First-principles data

| crystal | space group | system | theory | remark | result |
|---|---|---|---|---|---|
| freestanding (0001)-oriented film of wurtzite AlN (P63mc, 2 cation layers thick) | - | 2×2 cell, with 3 × (OH⁻ added on the positive face and H⁺ added on the negative face) per 33 Å² cell, faces named by its polarization as cut | r²SCAN+rVV10 | not checked against measurements; the film left that phase as it relaxed, and what it became depends on the search; the phase may yet survive in DFT; sensitive to the arrangement of H | vacuum level difference between the polar faces (positive minus negative) 0.60 eV |
| monoclinic HfO2 | P21/c | interstitial Li, net spin 0 μB at charge +1 and 1 μB at charge 0 | HISS | one charge is never the lowest (negative U); the host also self-traps holes; such values missed their lab check | emission bandwidth at 0 K for hole capture by a center of charge 0 0.56 eV |
| 4H-carborundum | - | Cu at the Si position (CuSi), at the h site of Si, total magnetic moment 2 μ_B for q = -1 and 1 μ_B for q = -2 | DD-r²SCAN | - | (-/2-) charge transition level above the VBM 2.05 eV; (-/2-) charge transition level below the CBM 1.45 eV |
| α-quartz silicon(IV) oxide | P3_221 | P-S pair (PSi–SO), charge -1, C1 symmetry, local vibrational mode: the highest of 2 found about its light atoms, mostly of atoms other than the defect's P, in a phonon gap | RPBE at r²SCAN's lattice | its lab check passed, but had no case like this; further local modes may be missing | ω_harm 922 cm-1 |
| wurtzite GaN | P63mc | Pd on Ga's site, net spin 2 μB at charge +1 and 3 μB at charge 0 | DFT-HSE06 | such values missed their lab check | photoluminescence linewidth at 0 K for recombination of a conduction-band electron with the defect in charge state +1 0.41 eV |
| amorphous ZrO2 | - | one Ne atom, at one cell's lowest site, centred 2.18 Å from the nearest atom of the undisturbed glass, closest contact Ne to O 2.39 Å, at rest | r²SCAN+rVV10 | a learned potential made the glass | maximum guest harmonic frequency in the frozen-host approximation 300 cm-1; 2nd highest harmonic frequency of the guest (host atoms fixed) 210 cm-1; 3rd highest harmonic vibrational wavenumber of the guest in the rigid glass 100 cm-1 |
| phosphosilicate glass with one P to eight Si (modelled as Si32P4O74) | - | reaction Si-O + HF → Si-F + H-O of one molecule with one Si-O bond, at one 1.63 Å bond picked for a low transition state, with the attacked Si bonded to 4 O, and the leaving O to 2 Si at an angle of 127° to the bond | r²SCAN+rVV10 | this method missed its lab check on reaction energies; the glass is a bond-switching model | overall reaction energy from the free gas molecule and guest-free glass to the product (negative if downhill) -0.52 eV |
| NH2/NH-terminated amorphous Si3N4 (4.3 NH2/nm², 4.3 NH/nm²) | - | reaction N-H* + Hf(OtBu)4 → N-Hf(OtBu)3* + tBuOH (Hf(OtBu)4 = tetrakis(tert-butoxo)hafnium) at a full inhibitor layer of acetic acid (bound by AcOH + NH2* → C2H3O2* + NH3; 4.3 per nm²), less one molecule per cell,, A = 1.16 nm², P = 10 Pa | transition-state theory on optB88-vdW//r²SCAN+rVV10 | not checked against measurements; crowded by its periodic images; its edge-sharing tetrahedra may be unusually reactive; one patch of a glass that a learned potential made; the slab has a lower form; with estimated vibrations | activation energy for reaction out of the adsorbed state from the Arrhenius equation at 250 °C 2.20 eV; log10 k_fwd (k_fwd in s⁻¹, adsorbed reactant) at 250 °C -8.1 |
| Sr3In4Pb | Cmcm | r2SCAN-optimized geometry with lattice parameters a < b < c | PBEsol + Boltzmann transport with a constant mean free path | not checked against measurements | orbital magnetoresistance with the field perpendicular to the current (three-axis average, field × mean free path = 100 T nm) 4.1 %; orbital magnetoresistance with the field perpendicular to the current (three-axis average, field × mean free path = 1000 T nm) 110 %; longitudinal orbital MR (three-axis average, field × mean free path = 100 T nm) 1.2 %; longitudinal orbital MR (three-axis average, field × mean free path = 1000 T nm) 12 % |
| low-density amorphous structure of InGaZnO4 at 4.75 grams per cubic centimetre | - | Zn atom (bonded to 4 O; 3.72 Å from the defect) at an O vacancy (charge 0; the missing O was bonded to 1 In, 1 Ga and 1 Zn; nearest metals In at 1.7 Å, Ga at 1.7 Å, Zn at 2.4 Å, Ga at 3.0 Å and Zn at 3.7 Å) | LAK on r²SCAN geometries | such values missed their lab check; a learned potential made the glass | ⁶⁷Zn C_Q 29.9 MHz |
| clean Si(100)-p(2×2) with buckled dimers | - | one impact of a neutral 5 eV F atom, incident along the normal, on a line that passes 1.79 Å from Si at the top and 0.84 Å from Si 1.4 Å below the top, slab at 0 K | r²SCAN molecular dynamics | the total energy wasn't well conserved; one trajectory, not a mean | maximum E_recoil over all Si atoms of the slab 1.46 eV |
| Cu2O(100) with 5.6 bridging OH per nm² (a model of copper's native oxide) | - | reaction Mo(cht)(CO)3 → C10H7MoO3* + H* (by C-H scission; Mo(cht)(CO)3 = tricarbonyl(cycloheptatriene)molybdenum), 1.43 nm² cell | r²SCAN+rVV10 | - | d_H-O (new bond, product state) 1.00 Å; d_C-Cu (new bond, product state) 1.89 Å |
| aluminium (Al) | Fm-3m | compressive loading in the [110] direction, uniaxial stress state | DFT-r2SCAN | - | elastic modulus E in the small-strain limit 117 GPa |
| Mo–Cl bond cleavage in adsorbed MoCl on Mo(321), leaving Mo* and Cl* | - | - | RPBE//rev-vdW-DF2 | - | barrier height from the adsorbed reactant to the transition state 0.24 eV |
| O on an outer site of N in free-standing monolayer WSi2N4 | - | - | DFT-HSE06 | - | thermodynamically stable charge state with the Fermi level at mid-gap 1 e; highest stable charge state 1 e; lowest thermodynamically stable charge state -1 e |
| an isolated pair of neutral Nb and Re atoms | - | lowest electronic state found | scalar-relativistic r²SCAN | - | highest occupied one-electron energy level at an internuclear separation of 0.35 Å -5.31 eV; highest occupied one-electron energy level at an internuclear separation of 0.4 Å -1.98 eV; highest occupied one-electron energy level at an internuclear separation of 0.45 Å -2.64 eV; highest occupied one-electron energy level at an internuclear separation of 0.5 Å -2.80 eV; highest occupied one-electron energy level at an internuclear separation of 0.6 Å -2.68 eV; highest occupied one-electron energy level at an internuclear separation of 0.7 Å -2.59 eV |
| α-PbO2-type TiO2 supercell (16 formula units) containing 2 Gd on the Ti sublattice and 1 oxygen vacancy | - | lowest-energy configuration found, zero stress | DFT (LDA) | the same calculation in r2SCAN+rVV10 missed its lab check; the rutile cell is partly reconstructed; the rutile cell can't hold a distortion that may lower it; the α-PbO2-type cell is partly reconstructed; these methods wrongly put other TiO2 phases below rutile; the α-PbO2-type cell's phonons weren't tested | total-energy difference (this phase minus rutile) -84.3 meV per formula unit |
| clean Rh(111) | - | O atom (bonded to 3 Rh of the surface) of adsorbed atomic O, areal coverage of 1.01 per square nanometer | r²SCAN ΔSCF on r²SCAN+rVV10 geometries | - | O 1s BE (vs. E_F, one-point calibration to experiment) 529.82 eV |
| perovskite compound SrHfO3 | - | (001) epilayer, biaxial strain -3%, SG I4/mcm, pseudocubic a ≤ b, single domain, T = 0 K, const. strain | r²SCAN+rVV10 with PBEsol's Born charges and ε∞ | not checked against measurements | isotropic average of the static dielectric tensor 24.7; out-of-plane ε(0) 27.8; static relative permittivity along the a axis 23.2; static κ along the b axis 23.2; c-axis static dielectric constant 27.8 |
| gas-phase reaction TaCl5(SMe2) → TaCl5 + Me2S | - | - | a collision-limit estimate on r²SCAN-D4//PBE0-D3(BJ) | not checked against measurements | log10 of the upper-bound first-order rate constant (s⁻¹) in the high-pressure limit at 200 °C 8.9; log10 of the upper-bound first-order rate constant (s⁻¹) in the high-pressure limit at 300 °C 10.5; log10 of the upper-bound first-order rate constant (s⁻¹) in the high-pressure limit at 400 °C 11.6 |
| beta-LiAl | Fd-3m | - | r²SCAN + Boltzmann transport | this method missed its lab check | carrier mean free path of the electrons at 295 K, as the ρλ product over the electron-phonon resistivity 10.9 nm; current-weighted electron mean free path at 295 K 14.2 nm |
| the gas-phase ion-pair formation e⁻ + MgHCl → MgH⁺ + Cl⁻ + e⁻ | - | - | ωB97M-V//ωB97X-D3(BJ) | not checked against measurements | 0 K thermochemical threshold energy 8.22 eV |
| the reaction Rh(C2H4)2(Cp)* → Rh(C2H4)2* + (Cp)* on Si-terminated MnP-type RhSi(011) (axes b < a < c) | - | - | harmonic transition-state theory on RPBE//rev-vdW-DF2 | DFT didn't follow the whole path; the saddle is mainly another motion than the bond's breaking; the reactant is unbound in this method, so this means little | log10 k_f(200 °C) in s⁻¹ 5.4; log10 k_f(300 °C) in s⁻¹ 6.8; log10 k_f(400 °C) in s⁻¹ 7.8 |
| indium gallium oxide (amorphous, 1 In per 1 Ga) | - | O atom (bonded to 3 In and 1 Ga at 1.84 to 2.36 Å), pristine structure from quench run 2 | HSE06 on r²SCAN geometries | such values missed their lab check; a learned potential made the glass | C_Q(¹⁷O) 2.78 MHz |